{"formula": "HfCl4", "sg": "P-1", "case": "neutral Hf vacancy, 30-atom cell, Cl-rich", "xc": "PET-OMat-S+D3(BJ) (machine-learned potential)", "defect formation energy [eV]": -0.25}
{"formula": "MgSnAs2", "sg": "#160", "case": "neutral interstitial H, 28-atom host supercell, chemical potentials taken from the elemental phases", "xc": "PET-MAD-S 1.6 (machine-learned potential)", "defect formation energy [eV]": 0.40}